{"formula": "SiO2/relaxed Si0.25Ge0.75(001)", "case": "Ge dangling bond (backed by two Si and one Ge) (charge 0; spin moment 1 μB; 1.4 Å into the Si0.25Ge0.75 from the interface; nearest its centre are Ge at 0.0 Å, Si at 2.4 Å and Si at 2.4 Å) in a stack", "xc": "PBEsol on HSE06 geometries", "remark": "atoms' shifts narrowly missed their lab check; one small model of the interface; the alloy is an ordered stand-in", "mean initial-state Ge 2p core-level shift (CLS) in binding energy due to the defect for 2 atoms at 4.1 Å from its centre [eV]": 0.01}